According to PET-MAD-S 1.6 (machine-learned potential), WMoN2 (#15) has a bulk elastic modulus of 326 GPa. At the PET-OMat-S (machine-learned potential) level, Ge2Sc2Te5 (#164) shows a bulk elastic modulus of 35 GPa.